When a surface Ti atom (bonded to 5 N, and to N of the adsorbate; 0.2 Å below the adsorbate-free surface's top heavy atom) beside reacted trisilylamine (rearranged) on clean TiN(100) surface (coverage 0.86 per nm²) is calculated with RPBE ΔSCF on r2SCAN+rVV10 geometries (remark: its lab check passed, but had no case like this; other products may be lower), the core-level Ti 2p3/2 binding-energy shift (relative to the substrate's own line) is -0.13 eV.
When a surface Ti atom (bonded to 8 Si, and to Cl of the adsorbate; 0.1 Å above the adsorbate-free surface's top heavy atom; one of 2 alike) beside intact adsorbed TaCl5 on clean C54-TiSi2(001) (coverage 0.64 per nm²) is calculated with RPBE ΔSCF on r2SCAN+rVV10 geometries (remark: its lab check passed, but had no case like this; the thin slab distorts; the surface is metastable, as it has a lower form; at best metastable, as a reacted form is lower), the core-level Ti 2p3/2 binding-energy shift (relative to the substrate's own line) is 0.66 eV.